Calculated properties

Ti<sub>4</sub>NbC<sub>3</sub>N<sub>2</sub> (space group R-3m), substitutional Cr impurity at the Ti site (CrTi) (site 1 of 2), substitution level 1/16
functional: PET-OMat-S (machine-learned potential)
ΔE<sub>sub</sub>: 2.55 eV

delta-MoN (space group P6<sub>3</sub>mc)
functional: r2SCAN
lattice parameter a: 5.738 Å
c-axis length: 5.637 Å
observed: a = 5.725, c = 5.608 Å (hexagonal, N superlattice)

RuAl<sub>6</sub>Si<sub>2</sub> (space group P-62m)
functional: PBEsol
calculated bandgap: 0.00 eV

Ba<sub>3</sub>Ge<sub>2</sub>Si<sub>2</sub> (space group Immm), substitutional Al impurity at the Si site (AlSi), substitution level 1/10
functional: r2SCAN
electronic density of states near the Fermi level (within about 0.4 eV): 0.491 states/eV per atom

La<sub>6</sub>NSe<sub>3</sub>S<sub>2</sub> (space group C2/m), neutral interstitial S (S<sub>i</sub>), 36-atom simulation cell, with respect to the elemental phases
functional: HSE06
remark: doubtful: it includes the strain energy of another functional's geometry
formation energy: -2.57 eV

Sr<sub>4</sub>Ru<sub>2</sub>CoNiSi<sub>4</sub> (space group I-42m)
functional: HSE06
bulk modulus: 39 GPa

Ba<sub>6</sub>Pd<sub>2</sub>Zn, thin (11-20)-oriented layer, thickness: approx. 8 Å, indexing: ordered cell
functional: PBEsol
electronic density of states near the Fermi level (within about 0.2 eV): 0.908 states/eV per atom

Mn3CuFe2Ge6 (space group C2/m)
functional: r2SCAN
electronic density of states near the Fermi level (within about 0.4 eV): 0.496 states/eV per atom
spin polarisation near the Fermi level: 7.12 %
maximum local spin moment: 2.966 μ_B
enthalpy of mixing ΔH<sub>mix</sub> from the Cmmm end members Mn<sub>2</sub>FeGe<sub>3</sub> and Cu<sub>2</sub>FeGe<sub>3</sub>: 12.66 meV/atom